Simulation summary

formula, system, theory, remark, log10 k_HPL at 100 °C (k in cm³/molecule/s), log10 k_HPL at 200 °C (k in cm³/molecule/s), log10 k_HPL at 300 °C (k in cm³/molecule/s), log10 k_HPL at 400 °C (k in cm³/molecule/s)
gas-phase abstraction Ru(acac)2(CO)2 + CH3 → Ru(CH3C(O)CHC(CH2)O)(acac)(CO)2 + CH4, acac: acetylacetonate, transition-state theory with Eckart tunneling on ωB97M-V//ωB97X-D3(BJ), not checked against measurements, -18.2, -17.3, -16.6, -16.1
BCl3 + HBr → BBrCl2 + HCl (gas-phase protonolysis), -, transition-state theory with Eckart tunneling on PBE0-D3(BJ)//ωB97X-D3(BJ), the same calculation in ωB97M-V missed its lab check on rates, -23.9, -21.5, -19.9, -18.8
gas-phase ligand-exchange reaction Hf(N(CH3)2)4 + SiH2I2 → Hf(N(CH3)2)3I + SiH2IN(CH3)2, -, transition-state theory with Eckart tunneling on PW6B95-D3(BJ)//ωB97X-D3(BJ), "not checked against measurements; overstated, as the saddle lies below the reactants", -13.8, -14.5, -14.9, -15.2
the gas-phase protolysis Ru(acac)3 + HI → Ru(acac)2I + Hacac, "Hacac: acetylacetone (enol), acac: acetylacetonate", transition-state theory with Eckart tunneling on ωB97M-V//ωB97X-D3(BJ), this method missed its lab check on rates, -22.8, -21.0, -19.8, -19.0
vapor-phase conversion of WH(O)F3 and SiH4 into WH2(O)F2 and SiH3F by exchange of ligands, -, transition-state theory with Eckart tunneling on PW6B95-D3(BJ)//ωB97X-D3(BJ) (ωB97X-V for some structures), "not checked against measurements; part of the path wasn't followed, so the barrier may be higher", -23.0, -20.9, -19.6, -18.6
SiH3N(CH3)2 + (CH3)2NNH2 → SiH3NHN(CH3)2 + HN(CH3)2 (gas-phase protonolysis), -, transition-state theory with Eckart tunneling on PBE0-D3(BJ)//ωB97X-D3(BJ), the same calculation in ωB97M-V missed its lab check on rates, -27.2, -24.9, -23.4, -22.2
"O + Al(C2H5)3 → OH + Al(C2H4)(C2H5)2 (abstraction, gas phase)", -, transition-state theory with Eckart tunneling on ωB97M-V//ωB97X-D3(BJ), "in ωB97M-V at 300 °C it's limited by collisions, so only an upper bound; overstated, as the saddle lies below the reactants; the pair may be trapped as a complex", -9.2, -9.2, -9.1, -9.1
the gas-phase protolysis Ti(CH3)Cl3 + CH3OH → Ti(CH3O)Cl3 + CH4, -, transition-state theory with Eckart tunneling on PW6B95-D3(BJ)//ωB97X-D3(BJ), the same calculation in ωB97M-V missed its lab check on rates, -19.3, -18.4, -17.8, -17.3